Calculated properties

Na2PH (I4mm) by GGA-PBEsol (remark: doubtful: two programs disagree under PBEsol) → Poisson's ratio (Hill average) 0.266
Mo2Ru (Fd-3m, cubic) by LDA → computed band gap 0.0 eV
Mg2ZnO3 (Immm), +1.6% uniaxial strain along [001], other dimensions held by r²SCAN → mean distance to the nearest neighbour 2.107 Å, shortest distance from Mg to its first shell of neighbours 2.105 Å, longest distance from Mg to its first shell of neighbours 2.124 Å
Sn6Si5Ge (Cm, monoclinic) by MACE-MPA-0 (machine-learned potential) → shear modulus (Hill average) 23.30 GPa, Young's modulus (Hill average) 61.92 GPa, highest zone-centre vibration of the computed cell 375.8 cm⁻¹, energy of mixing from SnGe and SnSi in the Imm2 structure 7.069 meV/atom, Poisson's ratio (Hill average) 0.329, Vickers hardness (empirical estimate) 3.518 GPa